First-principles data

amorphous WO3 with 4.1 OH per nm² (a model of tungsten's native oxide) versus methylated amorphous SiO2 (a model of SiOCH), with 2.8 Si-CH3 and 1.4 OH per nm², initial uptake of bis(ethylcyclopentadienyl)ruthenium after the inhibitor butylphosphonic acid (100 Pa; a layer with a one-molecule gap in each cell wherever it stays, which leaves SiOCH with none), at 10 Pa precursor; transition-state theory on HSE06-D3(BJ)//r²SCAN+rVV10 (no better than guessing on published processes) (remark: r2SCAN+rVV10 missed its lab check on sticking probabilities; first steps on ideal surfaces, not a film's selectivity; one patch of a glass that a learned potential made; the limits are for a further step that takes 1 s or no time; the slab may have a lower form; this approach missed its lab check on selectivity; uptake on SiOCH may be too high; uptake on oxidised W is rough); lower limit of log10 of the uptake rate on oxidised W over that on SiOCH (150 °C) 10.5; upper limit of log10 of the uptake rate on oxidised W over that on SiOCH (150 °C) 22.8